We ran r²SCAN on Y2Al25N27 (space group Imm2) and found that its net magnetic moment μ is 0.00 μ_B/atom.

When Na2LiSb (space group P63/mmc) (start: r²SCAN) is calculated with GW (G0W0 from r2SCAN), the computed bandgap energy is 1.87 eV.

When intermetallic TiCoRu2Al2 (space group P3m1, No. 156) is calculated with r²SCAN, the incompressibility is 200 GPa.

We ran r2SCAN+rVV10 on VAs (space group P63/mmc) and found that its mass density is 6.47 g/cm3, its formation energy ΔE_cp relative to the most competing phases is -81 meV per atom, its atomisation energy per atom is 4.67 eV/atom and its density of states at the Fermi level is 0.31 per eV per atom. Measurements on VAs (Pnma) find a density of 6.28 g/cm³.

When Ti2TaC3 (space group C2/m) is calculated with r²SCAN, the incompressibility is 288 GPa.

We ran r²SCAN on a (10-17)-oriented surface of Ti4Os5Ge (titanium osmium germanide) (space group R-3m, No. 166) and found that its WF is 4.32 eV.

We ran r²SCAN on Y3ThN4 (yttrium thorium nitride) (space group Pm-3m, No. 221) and found that its mass density is 7.47 g/cm3, its formation energy ΔE_cp relative to the most competing phases is 13 meV per atom, its atomisation energy per atom is 6.58 eV/atom and its density of states at the Fermi level is 0.17 per eV per atom.

When the (10-2) surface of TlZnB5O10 (space group P21/c) is calculated with r²SCAN, the surface energy per unit area is 0.89 J/m².

We ran HSE on Be4Se3S (space group P3m1) and found that its formation energy per atom is -0.98 eV/atom.

When Y4In2Se7 (space group P21/m) is calculated with HSE, the computed bandgap energy is 1.11 eV.

When Lu16O23 (lutetium oxide) (space group P1, No. 1) is calculated with HSE, the computed bandgap energy is 2.13 eV.

We ran r2SCAN+rVV10 on Hf12Ta2CdGa4C8Bi4 (space group P2/m, No. 10) and found that its mass density is 11.32 g/cm3, its atomisation energy per atom is 6.62 eV/atom and its density of states at the Fermi level is 0.27 per eV per atom.

We ran r2SCAN+rVV10 on NaAcS2 (sodium actinium sulfide) (space group R-3m, No. 166) and found that its shear modulus μ is 24 GPa and its Young's modulus E is 59 GPa.

When KSr2YPtZn3 (space group P3m1, No. 156) is calculated with r2SCAN+rVV10, for its lowest face, the surface formation energy per unit area is 0.23 J/m² and the work function Φ is 2.59 eV.

We ran r²SCAN on Ce4PdO9 (cerium palladium oxide) (space group Fmmm, No. 69) and found that its net magnetic moment μ is 0.00 μ_B/atom.

We ran r²SCAN on Na4MgCl6 (sodium magnesium chloride) (space group R-3c, No. 167) and found that its mass density is 2.20 g/cm3, its formation energy ΔE_cp relative to the most competing phases is 60 meV per atom and its atomisation energy per atom is 3.32 eV/atom.

We ran r2SCAN+rVV10 on SrMgSi2S6 (space group I4/mcm, No. 140) and found that its mass density is 2.54 g/cm3, its formation energy ΔE_cp relative to the most competing phases is 91 meV per atom and its atomisation energy per atom is 4.44 eV/atom.

When KNbTe2 (potassium niobium telluride) (space group P31m, No. 157) is calculated with r2SCAN+rVV10, the incompressibility is 44 GPa.

We ran HSE on NaAgAl2O4 (sodium silver aluminum oxide) (space group Pc, No. 7) and found that its net magnetic moment μ is 0.00 μ_B/atom.

When Ta2WC3 (tantalum tungsten carbide) (space group P63mc, No. 186) is calculated with r²SCAN, the atomic volume is 10.9 Å³ per atom.

When Ca10As2S7 (space group P21/c) is calculated with r²SCAN, the formation energy per atom is -2.16 eV/atom.

We ran r²SCAN on NaYMnWO6 (space group P-1, No. 2) and found that its mass density is 6.32 g/cm3, its formation energy ΔE_cp relative to the most competing phases is 41 meV per atom and its atomisation energy per atom is 6.01 eV/atom.

When V_{Te}^× in RuTeS (space group Pbca, No. 61) is calculated with r2SCAN+rVV10, the net magnetic moment of the vacancy supercell relative to the pristine supercell is 0.00 μB.

When Mg2PdTe2 (magnesium palladium telluride) (space group I-42d, No. 122) is calculated with r²SCAN, the formation energy per atom is -0.84 eV/atom.